Computed values

[PET-MAD-S 1.6+D3(BJ) (machine-learned potential)] trigonal K2CsBr3 (P-3m1): volume per atom = 39 Å³/atom
[HISS] monoclinic ZnAg2GeS4 (Pc): volume per atom = 22 Å³/atom
[r2SCAN meta-GGA] tetragonal Rh2MoW (I4/mmm): volume per atom = 15 Å³/atom
[HSE12] trigonal HgMgS2 (P3m1): volume per atom = 24 Å³/atom